DFT results

According to r²SCAN+rVV10, polar orthorhombic (Pca21) HfO2 with Al on 12.5% of the cation sites and W on 6.25% of the cation sites (stress-free, one quasi-random Hf26Al4W2O64 cell) (remark: not checked against measurements) has an orientationally averaged ε<sub>∞</sub> of 4.70.
According to ωB97M-V/SMD//B3LYP-D4, F⁻ attack on a SiH<sub>2</sub>(GeH<sub>3</sub>)-GeH<sub>3</sub> cluster representing SiGe with Si–Ge bond rupture in aqueous medium (with 6 extra explicit water molecules and 1 M etchant, via an associative route) (remark: this method missed its lab check) has an electronic energy of the reactant complex relative to the isolated reactants of -27.5 kJ/mol, an electronic energy of the Si–F bond-forming first transition state with respect to the separated reactants of -5.9 kJ/mol, an electronic energy of INT1 (adduct) relative to the isolated reactants of -11.6 kJ/mol, an E<sub>el</sub>(INT2, bond cleaved, new group on the center) − E<sub>el</sub>(separated reactants) of 17.4 kJ/mol, an E<sub>rel</sub>(Int3) vs. separated reactants, bond broken, new group on the centre of 10.0 kJ/mol and a relative electronic energy of the H-transfer transition state TS4 (separated reactants as zero) of 38.2 kJ/mol.
At the r²SCAN level, Ni at the Σ3 (112)[1-10] symmetric tilt grain boundary in fcc Rh (substituting for Rh, 1.41 solute atoms per nm²) shows a smallest distance between an nickel atom and any rhodium atom of 2.55 Å, a net atomic charge of the Ni solute from Bader analysis of 0.21 e and a normal expansion relative to the clean grain boundary of -0.03 Å.
According to RPBE//rev-vdW-DF2, SiH3CH3 adsorbed on Si-terminated CoSi2(111) precovered with 2.7 Me-amd per nm² (1.49 nm² cell, Me-amd: N,N'-dimethylacetamidinate) (remark: the same calculation in rev-vdW-DF2 missed its lab check on clean surfaces; the layer rearranges into a lower form than its reference; the layer has a lower arrangement that the search missed) has an adsorption energy E<sub>ads</sub> (negative = bound) of 0.22 eV.
According to r²SCAN+rVV10 with HSE06 band edges, a Pt-on-Sb substitution in orthorhombic Sb<sub>2</sub>Se<sub>3</sub> (space group Pnma, orthorhombic) (at the 4c position, 6 × Se at ⟨d⟩ = 2.95 Å) (remark: a charge may not be stable) has a max. stable charge state q of 3 e and a lower limit of the stable charge states of -3 e.
At the r²SCAN+rVV10 level, an unsupported 6-cation-layer ZrO<sub>2</sub> (001) slab cleaved from the antipolar Pbca phase (-1.5% biaxially strained bare slab, indexed to a 10.1 × 5.3 × 5.1 Å cell) (remark: not checked against measurements; it may have no barrier to the lower form; only metastable) shows an E<sub>surf</sub> (mean of both faces, relative to the equally strained crystal) of 2.04 J/m², an E − E<sub>bulk</sub>(monoclinic P21/c, unstrained) of 589.3 meV per cation, a ΔE above the lowest-energy configuration found for the same film of 48 meV per cation and a magnitude of the vacuum-level offset between the two faces of 0.00 eV.
At the DD-PBE0 on r²SCAN geometries level, one additional W atom in normal-density a-SiO<sub>2</sub> (bond-switching model) (q = +3, midgap Fermi level, mean over the most stable site in each supercell) (remark: not checked against measurements; the glass is a bond-switching model) shows a solution energy relative to a free tungsten atom of 0.15 eV.
According to r²SCAN, a Zn atom (bonded to 5 O at 1.96 to 2.33 Å) in amorphous In-Ga-Zn oxide (In:Ga:Zn = 1:2:1) (defect-free, quenched sample 6) (remark: such values missed their lab check; a learned potential made the glass) has a QCC C_Q for Zn-67 of 9.7 MHz and an electric field gradient asymmetry parameter of 0.21.
At the HSE06 on r²SCAN geometries level, an O atom (bonded to 3 In and 1 Zn; 3.63 Å from the defect) at interstitial H (charge +1; as a hydroxyl; nearest metals Zn at 2.5 Å, In at 2.5 Å, In at 2.8 Å, In at 2.9 Å and Ga at 2.9 Å) in amorphous In-Ga-Zn oxide (In:Ga:Zn = 3:1:2) (remark: such values missed their lab check; a learned potential made the glass) shows a nuclear quadrupole coupling constant C_Q of ¹⁷O of -1.59 MHz.
According to HSE06, F on O's site in amorphous In-Ga-Zn oxide (In:Ga:Zn = 2:3:1) (mean over 5 sites with 1 In + 1 Ga around the defect's anion) (remark: a learned potential made the glass; not checked against measurements; a lower hop is often missed; one hop doesn't show how mobile it is) has a lowest single-hop migration barrier of F, charge +1 of 1.86 eV.
According to r²SCAN on r²SCAN+rVV10 geometries, the reaction In-O + NH3 → In-NH2 + H-O of one molecule with one In-O bond in In<sub>2</sub>O<sub>3</sub> (amorphous) (at the bond with the lowest-energy activated complex found) (remark: barely checked against measurements; a learned potential made the glass; probably about 0.2 eV too low, to judge by coupled cluster on molecules; the search is unsure in glasses with a metal) has an activation energy relative to the molecule's lowest-energy state next to the bond of 0.32 eV.
At the HSE06-D3(BJ)//r²SCAN+rVV10 with a ωB97M-V cluster correction level, the etch step (*Ge)GeF3 + HF(g) → *GeH + GeF4(g) (HF breaking the last Ge-Ge back bond) on Ge(111) surface with each topmost Ge atom bonded to one H atom (supercell cross-section 1.25 nm²) (remark: not checked against measurements) shows an adsorption energy E<sub>ads</sub> before reaction (negative = exothermic) of -0.32 eV, a relative energy of the separated products (separated reactants = 0) of 0.56 eV, an energy change on forming the adsorbed products from the separated reactants of 0.41 eV and an energy required to desorb the volatile reaction product of 0.16 eV.
According to rev-vdW-DF2, In on S's site in free-standing monolayer 1T-SnS2 (remark: the same atoms are lower as another defect; a lower bound, as the guest's own compounds aren't counted; not checked against measurements) has a formation energy of the neutral defect (Sn-rich, In from solid In) of 1.00 eV and a formation energy of the neutral defect (S-rich, In from solid In) of 1.55 eV.
According to DD-RSH-CAM, a B-on-Te substitution in ordered Mg<sub>0.75</sub>Cd<sub>0.25</sub>Te (space group P-43m, cubic) (ordered alloy) (remark: spin-orbit coupling matters here, and is left out; a lower state may be missing; a charge may not be stable; an unsure finite-size correction) has a (5+/4+) defect level above the top of the valence band of 0.27 eV and a (5+/4+) defect level below the bottom of the conduction band of 3.08 eV.
According to r²SCAN ΔSCF, Al on B's site next to B on N's site in h-BN (space group P63/mmc) (at the measured lattice, charge 0, atom: B with 2 B at 1.56 Å and 1 Al at 2.09 Å, part of the defect) (remark: such values missed their lab check, which had only other elements) has a B 1s core-level binding energy shift from the defect-free crystal of -2.93 eV, an initial-state contribution to the B 1s core-level shift relative to the perfect crystal of -1.87 eV and a screening contribution to the B 1s binding-energy shift with respect to the pristine crystal of -1.06 eV.
According to r²SCAN, an O atom (bonded to 3 In and 1 Ga; 2.71 Å from the defect) at an O vacancy (charge +2; the missing O was bonded to 3 In and 1 Zn; nearest metals In at 2.2 Å, In at 2.4 Å, In at 2.4 Å, Zn at 2.9 Å and Ga at 3.5 Å) in amorphous In-Ga-Zn-O (In:Ga:Zn = 2:1:1) (remark: such values missed their lab check; a learned potential made the glass; includes a lasting rearrangement of the glass) has a nuclear quadrupole coupling constant C_Q of ¹⁷O of 2.03 MHz and an electric field gradient asymmetry parameter of 0.36.